| Compound | System | Method | Remark | Result |
|---|---|---|---|---|
| bare copper(111) | reaction HfCl4 → HfCl3* + Cl* at a full inhibitor layer of benzoic acid (bound by PhCOOH → C7H5O2* + ½ H2; 5.4 per nm²), at a gas pressure of 10 Pa, in a 1.48 nm² simulation cell | transition-state theory on optB88-vdW//r²SCAN+rVV10 | not checked against measurements; an inhibitor lifts off the surface, over an unknown barrier; from a constrained structure, not a true saddle; includes a rearrangement of the surface; the inhibitors move aside, over an unknown barrier; the top may be a constrained point on the way into the layer; with estimated vibrations | base-10 logarithm of the unimolecular rate constant from the adsorbed state in s⁻¹ at 250 °C -5.7 |
| HfO2(-111) (monoclinic, hydroxylated, terminal OH 2.3/nm², bridging OH 2.3/nm²) | reaction O-[C3H9Si]* + MoO2Cl2 → O-MoO2Cl* + [C3H9Si]Cl at a full inhibitor layer of (dimethylamino)trimethylsilane (bound by SiMe3(NMe2) + H* → SiC3H9* + C2H7N; 3.1 per nm²), slab cell with a surface area of 1.31 nm² | rev-vdW-DF2//r²SCAN+rVV10 | not checked against measurements | ΔEr for forming the adsorbed products from the non-interacting reactants -0.86 eV; reaction energy from the separated reactants to the separated products -0.82 eV |
| W(110) + (2×1)-O(3-fold hollow) at θ = 1/2 | reaction [C4H9S]* + MoCl5 → Cl* + [C4H9S]MoCl4 at a full inhibitor layer of butanethiol (bound by BuSH → C4H9S* + ½ H2; 5.3 per nm²), slab cell with a surface area of 1.70 nm² | rev-vdW-DF2//r²SCAN+rVV10 | not checked against measurements | ΔEr for forming the adsorbed products from the non-interacting reactants -1.19 eV; reaction energy from the separated reactants to the separated products 0.04 eV |
| bare ruthenium(10-10) | MoCl5 adsorbed on a full inhibitor layer of (dimethylamino)trimethylsilane (bound by SiMe3(NMe2) → SiC5H14N* + ½ H2; 2.2 per nm²), slab cell with a surface area of 0.92 nm² | optB88-vdW//r²SCAN+rVV10 | not checked against measurements; its electronic state is in doubt; r2SCAN+rVV10's magnetism here may be an artefact | adsorption energy of the intact molecule, negative when bound -5.04 eV |
| amorphous SiO2 with 4.1 OH per nm² | reaction [C8H18O3P]* + Mo(CO)6 → [C8H18O3P]Mo(CO)5* + CO at a full inhibitor layer of octylphosphonic acid (bound by OctPO3H2 + OH* → PC8H18O3* + H2O; 4.1 per nm²), less one molecule per cell,, 1.45 nm² cell | ωB97M-V//r²SCAN+rVV10 | not checked against measurements; one patch of a glass that a learned potential made; the reference layer relaxed to a lower form; the slab has a lower form | ΔEr for forming the adsorbed products from the non-interacting reactants 1.10 eV |
| clean (100) surface of TiN | reaction Mo(CO)6 → Mo(CO)5* + CO* at a full inhibitor layer of iodoethane (bound by EtI → C2H5* + I*; 1.7 per nm²), slab cell with a surface area of 1.78 nm² | r²SCAN+rVV10 | the inhibitors move aside, over an unknown barrier | length of the reacting Mo–C bond in the transition-state structure 2.49 Å; length of the reacting Mo–Ti bond in the transition-state structure 3.43 Å; length of the reacting C–Ti bond in the transition-state structure 2.45 Å |